First-principles data

We ran r2SCAN+SOC on sulfur-site tellurium (Te_S) in Pd3S [Cmcm, orthorhombic] (25% Te) and found that its density of states within about 0.4 eV of the Fermi level is 0.513 states/eV per atom. When Ca2Ru3O8 [P1, triclinic] is calculated with r2SCAN+rVV10, the largest spin moment on one atom is 1.302 μB. We ran GGA-PBEsol on Bi substituting for Al in perovskite Ti3AlC (1 in 8) and found that its substitution energy is 0.8 eV. When ordered Mg0.5Zn0.5Ga2Se3Te [C2, monoclinic] is calculated with GGA-PBEsol, the volume is 26 Å³ per atom.